{"formula": "BaNiN3", "sg": "C2/m", "xc": "r²SCAN", "Fröhlich α (electrons)": 2.91, "e⁻ polaron binding energy [meV]": 97}
{"formula": "NASICON-type CsHf2(PO4)3", "xc": "r²SCAN", "Fröhlich α (electrons)": 4.97, "e⁻ polaron binding energy [meV]": 362}
{"formula": "YWN3", "sg": "R3c, #161", "xc": "r²SCAN", "Fröhlich α (electrons)": 0.975, "e⁻ polaron binding energy [meV]": 73, "polaron mass for electrons [m_e]": 0.87, "hole polaron effective mass [m_e]": 1.9}
{"formula": "Sc2O2Te", "sg": "I4/mmm", "xc": "r²SCAN", "Fröhlich α (electrons)": 2.85, "e⁻ polaron binding energy [meV]": 104}
{"formula": "NaAlMo2O8", "sg": "C2/c, #15", "xc": "r²SCAN", "Fröhlich α (electrons)": 6.25}